Computed values

Calculations on HfSn3S8 in I-42m with HSE yield a computed energy band gap of 0.4 eV.

Calculations on ordered ZnSe$_{0.5}$Te$_{0.5}$ in R3m with Stillinger-Weber (force field) (remark: without LO-TO splitting) yield a highest Γ-point phonon frequency of 314 cm⁻¹.

With r²SCAN, we obtain for Sr$_{2}$HfFeO$_{6}$ in Fm$\bar{3}$m (FM state) a net spin moment of 0.2 μB/atom.

With GGA-PBE, we obtain for HfTaSi$_{4}$ in Pmma (remark: doubtful: it includes the strain energy of another functional's geometry) an E$_{form}$ of -0.4 eV per atom.

Calculations on ordered In$_{0.25}$Ga$_{0.75}$N in P3m1 (uniaxially strained by -3% along [0001]) with PBE+D3(BJ) yield a conduction-band effective mass of 0.13 m₀.

Calculations on Ag$_{2}$Ta$_{4}$O$_{11}$ in R$\bar{3}$c (using the Na$_{2}$Ta$_{4}$O$_{11}$ cell parameters) with GGA-PBEsol yield a conduction-band effective mass of 0.47 m₀.

Calculations on Zr$_{3}$MoN$_{2}$ in Imm2 with GGA-PBE yield a cell volume per atom of 15 A^3/atom.

With GGA-PBEsol, we obtain for a sheet of BiSbTe3 an electron affinity (EA) of 4.4 eV.

With AM05, we obtain for InBSb$_{2}$ in R3m (under 4.5 GPa) a cell volume per atom of 24 A^3/atom.

With GGA-PBE, we obtain for Pd$_{3}$Au$_{3}$Sn$_{2}$ in Pmm2 (using the Pd$_{3}$Cu$_{3}$Sn$_{2}$ cell parameters) a DOS within ~0.2 eV of E$_{F}$ of 0.359 states/eV per atom.

With HSE06@PBE, we obtain for RuGa$_{3}$ in P4$_{2}$/mnm a computed direct band gap of 1.248 eV.

With LDA, we obtain for Si$_{3}$H in P$\bar{3}$m1 (ε$_{biax}$ = +1% in the (0001) plane) (remark: without LO-TO splitting) a highest Γ-point phonon frequency of 2163 cm⁻¹.

With PW91, we obtain for InGa2AlAs4 in P-4m2 (-1.2% uniaxial strain along [100]) a cell volume per atom of 25 A^3/atom.

Calculations on ScGeBi$_{3}$Te$_{7}$ in P3m1 with r²SCAN+rVV10 yield a computed direct band gap of 1.051 eV.

Calculations on Al$_{6}$N$_{5}$As in R32 with rVV10 yield a conduction-band effective mass of 0.15 m₀.

With MACE-MPA-0 (machine-learned potential), we obtain for TiCrO$_{4}$ in Pmn2$_{1}$ (+1.5% shear deformation between [010] and [001]) a strain energy E$_{s}$ of 0.455 meV/atom and a stress in shear of 0.846 GPa.